DFT results

According to PBEsol, CuZn₂Gd₂ in C2/m has a polycrystalline P-wave velocity of 3.392 km/s, a speed of sound (shear waves, polycrystal) of 1.564 km/s and a Θ_D (elastic) of 192.4 K. At the r2SCAN level, GaHf₃C in Pm3̄m shows a polycrystalline P-wave velocity of 4.732 km/s, a speed of sound (shear waves, polycrystal) of 2.616 km/s and a Θ_D (elastic) of 335.1 K. At the LDA level, B1 cadmium oxide shows a polycrystalline P-wave velocity of 5.210 km/s, a speed of sound (shear waves, polycrystal) of 2.445 km/s and a Θ_D (elastic) of 353.9 K. Measurements on CdO (Fm-3m) find a Debye temperature of 450 K. According to MACE-MPA-0 (machine-learned potential), Ba2RuHgO6 in Fm-3m has a polycrystalline P-wave velocity of 4.486 km/s, a speed of sound (shear waves, polycrystal) of 2.068 km/s and a Θ_D (elastic) of 278.9 K. At the PBEsol level, ordered LuTe₀.₅S₀.₅ in R3m shows a polycrystalline P-wave velocity of 4.114 km/s, a speed of sound (shear waves, polycrystal) of 2.380 km/s and a Θ_D (elastic) of 280.1 K. At the PBEsol level, La4PtSeS2 in Imma (Imma order with 62% unlike pairs) shows a polycrystalline P-wave velocity of 4.185 km/s, a speed of sound (shear waves, polycrystal) of 2.174 km/s and a Θ_D (elastic) of 244.8 K. At the PBEsol level, RuY in R3̄m shows a polycrystalline P-wave velocity of 4.292 km/s, a speed of sound (shear waves, polycrystal) of 1.946 km/s and a Θ_D (elastic) of 242.5 K. At the HSE06 level, NpN₂ in Fm3̄m (remark: doubtful) shows a polycrystalline P-wave velocity of 4.466 km/s, a speed of sound (shear waves, polycrystal) of 2.087 km/s and a Θ_D (elastic) of 307.4 K. According to LDA, NiIrCrTa in Pmmm has a polycrystalline P-wave velocity of 5.575 km/s, a speed of sound (shear waves, polycrystal) of 3.008 km/s and a Θ_D (elastic) of 426.2 K. At the PBEsol level, Nb₂TaSi₆ in I2₁2₁2₁ (I212121-ordered, unlike-pair fraction 67%) shows a polycrystalline P-wave velocity of 7.538 km/s, a speed of sound (shear waves, polycrystal) of 4.669 km/s and a Θ_D (elastic) of 630.6 K. At the PET-OMat-S (machine-learned potential) level, MoFeIrGe in F-43m (remark: not the ground state) shows a polycrystalline P-wave velocity of 4.814 km/s, a speed of sound (shear waves, polycrystal) of 2.383 km/s and a Θ_D (elastic) of 330.1 K. At the PET-OMat-S (machine-learned potential) level, SnNi3S4 in P-43m shows a polycrystalline P-wave velocity of 3.601 km/s, a speed of sound (shear waves, polycrystal) of 1.873 km/s and a Θ_D (elastic) of 240.1 K. At the HISS level, PtCo3Al4 in Im-3m (remark: doubtful) shows a polycrystalline P-wave velocity of 6.020 km/s, a speed of sound (shear waves, polycrystal) of 3.422 km/s and a Θ_D (elastic) of 485.2 K. According to PBEsol, MnHfSb2 in P-3m1 has a polycrystalline P-wave velocity of 3.843 km/s, a speed of sound (shear waves, polycrystal) of 2.249 km/s and a Θ_D (elastic) of 267.7 K. According to LDA, SnPb₃S₄ in Pm3̄m has a polycrystalline P-wave velocity of 3.935 km/s, a speed of sound (shear waves, polycrystal) of 2.185 km/s and a Θ_D (elastic) of 247.9 K. According to PET-OMat-S (machine-learned potential), NbSb in P2₁3 has a polycrystalline P-wave velocity of 4.861 km/s, a speed of sound (shear waves, polycrystal) of 2.535 km/s and a Θ_D (elastic) of 309.0 K.